DFT results

* ordered Cd<sub>0.25</sub>Mg<sub>0.5</sub>Zn<sub>0.25</sub>S<sub>0.75</sub>Se<sub>0.25</sub> (space group Cm), +1.2% biaxial strain in the (001) plane: SevenNet-0+D3(BJ) (machine-learned potential) E(ε) − E(0) 1.068 meV/atom, mean in-plane stress (negative in compression) 0.610 GPa
* CrTaNbC<sub>3</sub> (space group Amm2), spins ferromagnetic: PBE (remark: doubtful) N(E) within ~0.4 eV of E<sub>F</sub> 0.373 states/eV per atom, spin polarization around the Fermi energy 18.63 %
* MnNi6Pt (space group P4/mmm): PBEsol (remark: doubtful) net magnetic moment μ 0.82 μB/atom
* MgAl<sub>3</sub> (space group Cmmm): PBEsol atomic volume 17.5 Å³/atom
* TaW<sub>2</sub>CN<sub>2</sub> (space group P3m1): LAK formation energy from the elements -0.41 eV atom⁻¹
* PbSnP<sub>2</sub> (space group R3m): PBEsol+D3(BJ) calculated band gap E<sub>g</sub> 0.38 eV
* ordered In<sub>0.5</sub>Ga<sub>0.25</sub>Al<sub>0.25</sub>P (space group P-4m2), +0.5% biaxial strain in the (001) plane: PET-OMat-S (machine-learned potential) atomic volume 23.6 Å³/atom
* ordered PbSe<sub>0.75</sub>S<sub>0.25</sub> (space group Pm-3m): PBE unit-cell parameter a 6.173 Å, theoretical density 7.751 g/cm^3, mean distance to the closest neighbouring atom 3.086 Å
* Si3C (space group R3m), at 20 GPa: PBE atomic volume 12.1 Å³/atom
* NdTiO<sub>2</sub>S (space group P4/mmm): PBE N(E) within ~0.2 eV of E<sub>F</sub> 0.925 states/eV per atom, spin polarization around the Fermi energy 72.99 %, largest local magnetic moment (spin contribution) 3.234 μ_B
* Hf2TiCN2 (space group P3m1): PBEsol N(E) within ~0.2 eV of E<sub>F</sub> 0.304 states/eV per atom
* SnSe, sheet, -1% biaxial strain in its plane: PBE (remark: doubtful: the k-points may have missed a band edge, or a crossing of bands) ionisation energy 3.99 eV
* MgSiO3 (space group C2/m), +2.25% uniaxial strain along [010]: PBE calculated band gap E<sub>g</sub> 4.21 eV [measured: unstrained MgSiO3 (enstatite, Pbca): band gap = 8.8 eV (300 K, normal-incidence specular reflectance)]
* ordered Ni<sub>2</sub>In<sub>0.5</sub>Ga<sub>0.5</sub>Zn (space group Pmmm): PET-OMat-S (machine-learned potential) (remark: without LO-TO splitting) maximum zone-center phonon frequency (no LO-TO splitting) 255 cm⁻¹
* MgZn<sub>2</sub>O<sub>3</sub> (space group Cm), +1% biaxial strain in the (001) plane: PBE m<sub>e</sub>* 0.22 m₀
* CaZnFe4O8 (space group R3m), -4.5% uniaxial strain along [1-100]: SevenNet-0 (machine-learned potential) atomic volume 11.6 Å³/atom